{"compound": "bare bixbyite-type Y2O3(111)", "system": "top Y atom (originally bonded to 5 O) carrying 1 CH3COO (the surface has 1 H on its O atoms), simulation cell with a 1.94 nm² cross-section parallel to the surface", "method": "r2SCAN+rVV10", "remark": "a state may be metastable", "Bader charge of the Y atom [e]": 2.20, "combined Bader charge of the ligands [e]": -0.84, "outward displacement of the Y atom [Å]": 0.03, "shortest Y-surface bond distance, d_min [Å]": 2.13, "residual coordination number of the Y atom to the surface": 4}
{"compound": "H-terminated GaN(0001)", "system": "neutral Y atom on Ga's site, H coverage of 3/4 monolayer, surface supercell of 1.05 nm²", "method": "r2SCAN+rVV10", "remark": "includes a rearrangement of the surface", "Bader charge of the Y atom (in the top atomic layer (a covered site)) [e]": 2.05, "Bader charge of the Y atom (in the top atomic layer (a threefold site)) [e]": 2.06, "Bader charge of Y in the second subsurface layer [e]": 2.01, "Bader charge of the Y atom in the fifth atomic layer [e]": 2.00}